Computed values

When InVO4 in Cmcm is calculated with DFT-r2SCAN, the percent a-axis strain at 1% volumetric strain is 0.06, the relative change in lattice constant b (%) for a volume expansion of 1% is 0.59 and the per cent change in c-axis length for a unit-cell volume change of 1 per cent is 0.35.